monoclinic HfO₂(010) slab contacted on both sides by TiN(001), with a surplus of 7.5 O atoms nm⁻², N atom (bonded to 5 Ti at 1.98 to 2.42 Å; 0.3 Å into the electrode from the electrode's outer plane) in a stack / LAK ΔSCF on r²SCAN geometries (remark: atoms' shifts narrowly missed their lab check; one small model of the interface) / N 1s XPS peak position in binding energy (EF = 0, calibrated to one measured peak): 396.04 eV / N 1s core-level shift relative to the mean binding energy inside the electrode: -0.96 eV
the Σ3 (441)/(225)[1-10] asymmetric tilt grain boundary in CsCl-type NiAl / GGA-PBEsol (remark: not checked against measurements; a lower structure may exist) / GB energy: 0.754 J/m²
NiCl₂(101̄4) slab with one more NiCl₂ unit, reaction Ni* + 2 Cl* + 2 pyridine(g) → NiCl2(py)2(g) (py = pyridine) at the added Ni atom (originally bonded to 4 Cl), 1.44 nm² cell / rev-vdW-DF2//r²SCAN+rVV10 (remark: not checked against measurements; a structure isn't fully relaxed; another spin state is close in energy) / overall ΔE per removed atom: -1.15 eV
In(SiH₃)₃ → In(SiH₃)₂ + SiH₃ (gas phase) / r²SCAN-D4//ωB97X-D3(BJ) (remark: not checked against measurements) / BDE at 0 K: 2.40 eV
amorphous In-Ga-Zn oxide (In:Ga:Zn = 1:1:2), O atom (bonded to 2 Ga and 1 Zn; 3.37 Å from the defect) at interstitial H (charge -1; as a hydroxyl; nearest metals Zn at 2.5 Å, In at 2.6 Å, Zn at 2.6 Å, Zn at 2.9 Å and Zn at 3.0 Å) / r²SCAN (remark: such values missed their lab check; a learned potential made the glass; it may ionize in a larger cell; metals trap two of the electrons, and in HSE06 such forms are almost never as stable as charge +1; includes a lasting rearrangement of the glass) / ¹⁷O QCC (C_Q): 4.95 MHz / EFG tensor asymmetry: 0.49
polar Pca2₁ Hf₀.₅Zr₀.₅O₂ with cation-site fractions of 3.12% Sc and 3.12% P, stress-free, one quasi-random Hf15Zr15ScPO64 cell / r²SCAN+rVV10 / ρ: 7.953 g/cc / effective phonon frequency of the polar modes: 306 cm⁻¹
W (110), bare, inhibitor layer of ethanol (bound by EtOH → C2H5O* + ½ H2), 1.48 nm² cell / r²SCAN+rVV10 (remark: this method missed its lab check on layers' densities and losses) / saturation coverage, until sites run out or further molecules gain over 1.2 eV less than the first: 6.7 molecules per nm²
O vacancy near the interface in HfO₂/SiO₂/Si(001), 0.7 Å into the amorphous SiO2 from interface 1, the upper (001) face of Si against SiO2, total charge 0, reaction: Si-Si + HF → Si-F + H-Si / r²SCAN (remark: one path at one site in one model; an end point may not be fully relaxed; not checked against measurements) / ETS relative to neutral site + HF(g): 0.82 eV / final-state energy, EFS, with the bare neutral site and HF in the gas phase as the energy zero: -1.98 eV
Si [Fd-3m], interstitial O at the Frank partial of interstitial type, Burgers vector 1/3⟨111⟩, line along ⟨110⟩, fault plane (111), core structure: 5/7 ring, with every atom fourfold, one defect per 15.4 Å of line / r²SCAN (remark: this method missed its lab check) / segregation energy to the dislocation with EF at VBM + 0.16 eV, sign chosen so that positive means attraction: 1.39 eV / segregation energy to the dislocation with EF at VBM + 0.42 eV, sign chosen so that positive means attraction: 1.39 eV
wurtzite-type GaN with yttrium substituted on 4.17% of the cation sites, stress-free, one quasi-random Ga46Y2N48 cell / r²SCAN (remark: the same calculation in r2SCAN+rVV10 missed its lab check) / high-frequency relative permittivity ε∞ perpendicular to c: 5.48 / optical dielectric constant along the c-axis: 5.63
bare (111)-oriented aluminum surface, surface Al atom (bonded to 6 Al, and to N of the adsorbate; 0.6 Å above the adsorbate-free surface's top heavy atom; one of 2 alike) beside intact adsorbed Hf(NMe2)4, coverage 0.91 per nm² / PBEsol ΔSCF on r²SCAN+rVV10 geometries (remark: its lab check passed, but had no case like this) / BE(Al 2p3/2) relative to the Fermi edge with single-line experimental calibration: 72.95 eV / Al 2p3/2 relative binding energy (substrate line set to zero): 0.31 eV
B₂Ir₂Sr [Fddd, No. 70], r2SCAN structure, axes a < b < c / LAK + Boltzmann transport with a constant mean free path (remark: not checked against measurements) / orbital magnetoresistance with the field perpendicular to the current (three-axis average, field × mean free path = 100 T nm): 1.8 % / orbital magnetoresistance with the field perpendicular to the current (three-axis average, field × mean free path = 1000 T nm): 57 % / longitudinal orbital MR ratio [ρ(B) − ρ(0)]/ρ(0) at Bℓ = 100 T nm, three-axis mean: 0.79 % / longitudinal orbital MR ratio [ρ(B) − ρ(0)]/ρ(0) at Bℓ = 1000 T nm, three-axis mean: 13 %
OH-terminated amorphous SiO₂ (4.1 OH nm⁻²), tricarbonyl(trimethylenemethane)ruthenium adsorbed on a full inhibitor layer of methanesulfonic acid (bound by MeSO3H + OH* → CH3SO3* + H2O; 3.4 per nm²), 1.45 nm² cell, gas at 10 Pa / transition-state theory on ωB97M-V//r²SCAN+rVV10 (remark: not checked against measurements; one patch of a glass that a learned potential made; the slab has a lower form; with estimated vibrations) / common logarithm of the fraction of sites occupied by the intact molecule at equilibrium at 250 °C, disregarding reactions: -7.5
dissociation of adsorbed cyclo[CH(SiH)CHCHCHCH] into adsorbed Cp and SiH on the Si-terminated (101̄1) surface of hexagonal MoSi₂ / optB88-vdW//rev-vdW-DF2 (remark: the same calculation in rev-vdW-DF2 missed its lab check) / transition-state energy relative to the adsorbed reactant: 0.83 eV
InGaZnO₄ (amorphous, quench rate = 270 K/ps), O atom (bonded to 4 In; to 3 In without the defect; 3.07 Å from the defect) at an O vacancy holding one H (charge +1; as H on metal; the missing O was bonded to 1 In, 1 Ga and 2 Zn; nearest metals Zn at 1.6 Å, In at 2.2 Å, Zn at 2.6 Å, Ga at 3.1 Å and In at 3.4 Å) / r²SCAN (remark: not checked against measurements; a learned potential made the glass; includes a lasting rearrangement of the glass; without the cell's charged background, about 0.2 eV higher per unit of positive charge; with the core hole its sign may differ) / initial-state chemical shift of the O 1s binding energy from its mean in the defect-free film: 0.23 eV / O 1s binding energy shift in the initial-state approximation, relative to the same atom without the defect: 0.34 eV
an O vacancy near the interface of amorphous SiO2 on amorphous InGaZnO4, 0.8 Å into the amorphous InGaZnO4 from interface 1, at a site bonded to 1 Ga + 1 In + 1 Si / TASK (remark: one site in one model; a lower structure may be missing; the same calculation in HSE06 missed its lab check) / effective correlation energy U_eff at charge state +1: -1.08 eV